{"compound": "Sc2Mn3Si", "space_group": "P63/mmc", "method": "r2SCAN meta-GGA", "Curie-Weiss temperature θCW [K]": -1040}
{"compound": "rhombohedral Co3Ti2Zn2", "space_group": "R-3m", "method": "r2SCAN meta-GGA", "Curie-Weiss temperature θCW [K]": 90}
{"compound": "W8Mn", "space_group": "I4/mmm", "method": "r2SCAN meta-GGA", "Curie-Weiss temperature θCW [K]": 300}
{"compound": "hexagonal Al9Co2Eu", "space_group": "P6/mmm", "method": "r2SCAN+U", "Curie-Weiss temperature θCW [K]": -9.9}
{"compound": "FeAlW2O8", "space_group": "P-1", "method": "r2SCAN meta-GGA", "Curie-Weiss temperature θCW [K]": 24}
{"compound": "orthorhombic FeIrO8Sr4", "space_group": "Cmmm", "method": "r2SCAN meta-GGA", "Curie-Weiss temperature θCW [K]": -27}
{"compound": "Ru2BrCl5", "space_group": "Pmmn", "method": "r2SCAN meta-GGA", "Curie-Weiss temperature θCW [K]": 29}
{"compound": "tetragonal SnYZr", "space_group": "P4/nmm", "method": "r2SCAN meta-GGA", "Curie-Weiss temperature θCW [K]": 3.9}
{"compound": "Ta5VSn2", "space_group": "P-4m2", "method": "r2SCAN meta-GGA", "Curie-Weiss temperature θCW [K]": 184}
{"compound": "orthorhombic GaMnZr", "space_group": "Imma", "method": "r2SCAN meta-GGA", "Curie-Weiss temperature θCW [K]": -1010}
{"compound": "monoclinic AgBr4Ni", "space_group": "P2/m", "method": "r2SCAN meta-GGA", "Curie-Weiss temperature θCW [K]": 88}
{"compound": "MnSbS2Cl", "space_group": "Pnma", "method": "r2SCAN meta-GGA", "Curie-Weiss temperature θCW [K]": -131}
{"compound": "NbVIrPt", "space_group": "Pmmm", "method": "r2SCAN meta-GGA", "Curie-Weiss temperature θCW [K]": -291}
{"compound": "hexagonal AlCoHf", "space_group": "P-62m", "method": "r2SCAN meta-GGA", "Curie-Weiss temperature θCW [K]": 203}
{"compound": "trigonal Fe2O9RuSr3", "space_group": "P-3m1", "method": "r2SCAN meta-GGA", "Curie-Weiss temperature θCW [K]": 79}
{"compound": "monoclinic Co2Ga2La2N", "space_group": "C2/m", "method": "r2SCAN meta-GGA", "remark": "With all its spins parallel, the crystal lies 6.1 meV per spin above this order in r2SCAN, which is far less than in the model. So its spins don't follow the model, and none of these values can be relied on", "Curie-Weiss temperature θCW [K]": 109}
{"compound": "cubic CuNi5S8", "space_group": "F-43m", "method": "r2SCAN meta-GGA", "Curie-Weiss temperature θCW [K]": -198, "Dsw [meV Å²]": 2810, "exchange stiffness constant [pJ/m]": 5.9}
{"compound": "tetragonal MnO4Rh", "space_group": "I4_1md", "method": "r2SCAN meta-GGA", "Curie-Weiss temperature θCW [K]": -11}
{"compound": "Ti3Pd2Al3", "space_group": "Immm", "method": "r2SCAN meta-GGA", "Curie-Weiss temperature θCW [K]": 139}
{"compound": "hexagonal Ge2Mn3SiTi3", "space_group": "P-62m", "method": "r2SCAN meta-GGA", "Curie-Weiss temperature θCW [K]": 589}
{"compound": "cubic AlCoCr4S8", "space_group": "F-43m", "method": "r2SCAN meta-GGA", "Curie-Weiss temperature θCW [K]": -18}
{"compound": "hexagonal CoIrTa", "space_group": "P6_3/mmc", "method": "r2SCAN meta-GGA", "remark": "With all its spins parallel, the crystal lies 4.4 meV per spin above this order in r2SCAN, which is far less than in the model. So its spins don't follow the model, and none of these values can be relied on", "Curie-Weiss temperature θCW [K]": 74}
{"compound": "HfMn4In", "space_group": "F-43m", "method": "r2SCAN meta-GGA", "Curie-Weiss temperature θCW [K]": -1000}
{"compound": "tetragonal AlFe5Hf4", "space_group": "P4/mmm", "method": "r2SCAN meta-GGA", "Curie-Weiss temperature θCW [K]": 486, "spin-wave bandwidth [meV]": 486, "Dsw [meV Å²]": 1930, "exchange stiffness constant [pJ/m]": 13}
{"compound": "orthorhombic MgMn4P2", "space_group": "Cmmm", "method": "r2SCAN meta-GGA", "Curie-Weiss temperature θCW [K]": -1600}
{"compound": "tetragonal Hf2Sb", "space_group": "I4/mmm", "method": "r2SCAN meta-GGA", "Curie-Weiss temperature θCW [K]": 58, "highest magnon speed [km s⁻¹]": 53}
{"compound": "Nb3Fe", "space_group": "Pm-3n", "method": "r2SCAN meta-GGA", "Curie-Weiss temperature θCW [K]": -57}
{"compound": "rhombohedral LaSc5", "space_group": "R32", "method": "r2SCAN meta-GGA", "Curie-Weiss temperature θCW [K]": 31}
{"compound": "orthorhombic CCr2PZr", "space_group": "Cmcm", "method": "r2SCAN meta-GGA", "Curie-Weiss temperature θCW [K]": -112}
{"compound": "LaYRu4", "space_group": "R3m", "method": "r2SCAN meta-GGA", "Curie-Weiss temperature θCW [K]": 71}
{"compound": "cubic BEuPd3", "space_group": "Pm-3m", "method": "r2SCAN+U", "Curie-Weiss temperature θCW [K]": -12}
{"compound": "tetragonal CuNiTi6", "space_group": "I4/mmm", "method": "r2SCAN meta-GGA", "Curie-Weiss temperature θCW [K]": 0.19}